La on Si's site with added H near the interface of nitrided SiO2 on the polar faces of 4H-SiC, 2.9 Å deep on the 4H-SiC side of interface 1, nitrided SiO2/Si-face 4H-SiC(0001) by HSE06 hybrid DFT (remark: one site in one model; this method missed its lab check) => isotropic Si-29 hyperfine coupling constant of the atom with the largest spin density, charge state -1 -654.7 MHz